First-principles data

r²SCAN run on Sc4CuAu2Ga in R-3m finished: nearest neighbours (Sc–Cu) = 2.85 Å, nearest neighbours (Sc–Au) = 2.86 Å, nearest neighbours (Sc–Ga) = 2.91 Å
r²SCAN run on NpFe in Fd-3m finished: nearest neighbours (Np–Fe) = 2.73 Å, nearest neighbours (Np–Np) = 2.73 Å
r²SCAN run on Gd2C2Cl in C2/c finished: nearest neighbours (C–C) = 1.37 Å, nearest neighbours (Gd–C) = 2.28 Å, nearest neighbours (Gd–Cl) = 3.00 Å
r²SCAN run on Nb3Au2 in I4/mmm finished: nearest neighbours (Au–Au) = 2.83 Å, nearest neighbours (Nb–Nb) = 2.83 Å
r²SCAN run on LiIn3F6 in Fm-3m finished: nearest neighbours (In–F) = 2.09 Å, nearest neighbours (Li–F) = 2.10 Å
r2SCAN+rVV10 run on BaCaSe2 in P6_3/mmc finished: nearest neighbours (Ca–Se) = 3.00 Å, nearest neighbours (Ba–Se) = 3.25 Å
r2SCAN+rVV10 run on Tl3TmSe3 in P21/m finished: nearest neighbours (Tm–Se) = 2.80 Å, nearest neighbours (Tl–Se) = 2.99 Å
r²SCAN run on WNi5Rh2 in C2/m finished: nearest neighbours (Ni–Ni) = 2.52 Å, nearest neighbours (Ni–Rh) = 2.54 Å, nearest neighbours (W–Rh) = 2.56 Å
r2SCAN+rVV10 run on Mg3SnCl8 in R-3m finished: nearest neighbours (Mg–Cl) = 2.51 Å, nearest neighbours (Sn–Cl) = 2.78 Å
r²SCAN run on CaScPt2Ga2 in P-3m1 finished: nearest neighbours (Pt–Ga) = 2.52 Å, nearest neighbours (Sc–Pt) = 2.89 Å, nearest neighbours (Ca–Ga) = 3.24 Å
r²SCAN run on Sr2ZnGa3 in Cm finished: nearest neighbours (Zn–Ga) = 2.66 Å, nearest neighbours (Ga–Ga) = 2.70 Å, nearest neighbours (Sr–Ga) = 3.17 Å
r2SCAN+rVV10 run on Na2CeHfSe4 in P2/m finished: nearest neighbours (Hf–Se) = 2.72 Å, nearest neighbours (Na–Se) = 2.88 Å, nearest neighbours (Ce–Se) = 2.94 Å
r2SCAN+rVV10 run on Cs4AgAuAs2 in C2/m finished: nearest neighbours (Au–As) = 2.50 Å, nearest neighbours (Ag–As) = 2.53 Å, nearest neighbours (Cs–As) = 3.70 Å
r²SCAN run on Sc2Au6In in C2/m finished: nearest neighbours (Au–Au) = 2.85 Å, nearest neighbours (Au–In) = 2.86 Å, nearest neighbours (Sc–Au) = 2.87 Å
r²SCAN run on TaNbRuRh in I-4m2 finished: nearest neighbours (Nb–Ru) = 2.76 Å, nearest neighbours (Ta–Rh) = 2.76 Å, nearest neighbours (Ta–Ru) = 2.76 Å
r²SCAN run on HfRuGa in P-62m finished: nearest neighbours (Ru–Ga) = 2.48 Å, nearest neighbours (Hf–Ga) = 2.73 Å
r2SCAN+rVV10 run on KTlZnBr4 in P2_1/m finished: nearest neighbours (Zn–Br) = 2.38 Å, nearest neighbours (K–Br) = 3.24 Å, nearest neighbours (Tl–Br) = 3.32 Å
r²SCAN run on NaMg3Si4O11F in C2 finished: nearest neighbours (Si–O) = 1.57 Å, nearest neighbours (Mg–O) = 1.98 Å, nearest neighbours (Mg–F) = 2.03 Å, nearest neighbours (Na–O) = 2.32 Å
r2SCAN+rVV10 run on C28H18Cl6 in P-1 finished: nearest neighbours (C–H) = 1.08 Å, nearest neighbours (C–C) = 1.34 Å, nearest neighbours (C–Cl) = 1.74 Å
r2SCAN+U run on CsNaUCl6 in P-31c finished: nearest neighbours (U–Cl) = 2.64 Å, nearest neighbours (Na–Cl) = 2.81 Å, nearest neighbours (Cs–Cl) = 3.50 Å
r²SCAN run on Ti2Rh4Zn3 in P-3m1 finished: nearest neighbours (Ti–Rh) = 2.59 Å, nearest neighbours (Rh–Zn) = 2.60 Å, nearest neighbours (Zn–Zn) = 2.62 Å
r2SCAN+rVV10 run on (NH4)2PtBr6 in Fm-3m finished: nearest neighbours (N–H) = 1.03 Å, nearest neighbours (Pt–Br) = 2.48 Å
r2SCAN+U run on Ac3Cu2RuO9 in C2/m finished: nearest neighbours (Cu–O) = 1.91 Å, nearest neighbours (Ru–O) = 1.94 Å, nearest neighbours (Ac–O) = 2.64 Å
r²SCAN run on RbBa2Os3O12 in R-3m finished: nearest neighbours (Os–O) = 1.78 Å, nearest neighbours (Ba–O) = 2.68 Å, nearest neighbours (Rb–O) = 2.83 Å
r²SCAN run on Li2NbCl6 in Pnnm finished: nearest neighbours (Nb–Cl) = 2.42 Å, nearest neighbours (Li–Cl) = 2.56 Å
r2SCAN+rVV10 run on TlReCl6 in C2/c finished: nearest neighbours (Re–Cl) = 2.31 Å, nearest neighbours (Tl–Cl) = 3.11 Å
r2SCAN+U run on beta-cobalt orthosilicate finished: nearest neighbours (Si–O) = 1.63 Å, nearest neighbours (Co–O) = 2.05 Å
r²SCAN run on V4Mn5Si in P4/mmm finished: nearest neighbours (Mn–Si) = 2.51 Å, nearest neighbours (V–Mn) = 2.54 Å
r²SCAN run on Y2As4O9 in P-1 finished: nearest neighbours (As–O) = 1.72 Å, nearest neighbours (Y–O) = 2.27 Å
r²SCAN run on Sc2Rh5AlB2 in P4/mbm finished: nearest neighbours (Rh–B) = 2.18 Å, nearest neighbours (Rh–Al) = 2.60 Å, nearest neighbours (Sc–B) = 2.63 Å
r²SCAN run on Sc2CoGa2 in C2/m finished: nearest neighbours (Co–Ga) = 2.34 Å, nearest neighbours (Sc–Co) = 2.73 Å
r²SCAN run on NdCo3P2 in Pmmn finished: nearest neighbours (Co–P) = 2.15 Å, nearest neighbours (Nd–P) = 2.86 Å